Calculated properties

SiH3(NMe2) adsorbed on Ge(100)-(2×1), with one Cl on each dimer atom, coverage 0.78 per nm², intact; r²SCAN+rVV10 (remark: at best metastable, as a reacted form is lower in r2SCAN+rVV10); adsorbate charge state from Bader charge analysis (net charge, electron gain negative): 0.06 e; vacuum energy level shift on adsorption: -0.20 eV
SiOC(CF3)(CHC(CF3)(O)) adsorbed on Cu(111); rev-vdW-DF2 (remark: some starts fell apart, so it may be short-lived); sum of net atomic Bader charges over the adsorbate: -0.51 e; work function change upon adsorption at one adsorbate per 1.41 nm²: 0.31 eV; ω_max of the adsorbate (harmonic): 3096 1/cm
Ir(cyclo[CCHCHCHCH])(C2H4)2 adsorbed on Al/Ir-terminated IrAl(110); rev-vdW-DF2; sum of net atomic Bader charges over the adsorbate: -1.54 e; work function change upon adsorption at one adsorbate per 1.79 nm²: -0.74 eV; ω_max of the adsorbate (harmonic): 3130 1/cm
CC(C)CHCHCC adsorbed on the Ru (10-15) facet; rev-vdW-DF2; sum of net atomic Bader charges over the adsorbate: -1.84 e; work function change upon adsorption at one adsorbate per 1.35 nm²: -0.22 eV; ω_max of the adsorbate (harmonic): 3020 1/cm
N2 adsorbed on Ir(111) with a precoverage of 7.8 NH nm⁻², periodic surface cell of 1.03 square nanometres; rev-vdW-DF2 (remark: the layer rearranges into a higher form than its reference, and a lower one may exist); sum of net atomic Bader charges over the adsorbate: -0.33 e; ΔΦ_ads: 0.36 eV; ω_max of the adsorbate (harmonic): 2054 1/cm
CH3N(CH2)CH2 adspecies on the Al termination of RuAl(100); rev-vdW-DF2; sum of net atomic Bader charges over the adsorbate: -1.60 e; work function change upon adsorption at one adsorbate per 1.07 nm²: -0.04 eV; ω_max of the adsorbate (harmonic): 2997 1/cm
MoOCl4 adsorbed on bare C54-TiSi2(001), coverage 0.64 per nm², intact; r²SCAN+rVV10 (remark: partly dissociated, with a bond stretched by over 18%; the thin slab distorts; the surface is metastable, as it has a lower form; at best metastable, as a reacted form is lower in r2SCAN+rVV10); adsorbate charge state from Bader charge analysis (net charge, electron gain negative): -2.09 e; change in work function on adsorption (ΔΦ): 1.41 eV; absolute Hirshfeld spin moment of the adsorbate: 1.02 μB
SiMe3(NMe2) adsorbed on fluorinated α-Al2O3(0001), with 15.3 bridging F per nm², coverage 0.73 × 10¹⁴ cm⁻², molecular state; r²SCAN+rVV10; adsorbate charge state from Bader charge analysis (net charge, electron gain negative): 0.04 e; vacuum energy level shift on adsorption: -0.11 eV